Calculated properties

GGA-PBEsol gives H at the asymmetric 52.2° grain boundary (3 -4 0)/(2 -11 10) (Σ75) in bcc Mo (lowest arrangement found, 5.37 solute atoms per nm²) (remark: not checked against measurements; a lower structure may exist) a segregation energy from its most stable site in bulk Mo (negative if bound) (mean per solute atom) of -0.87 eV.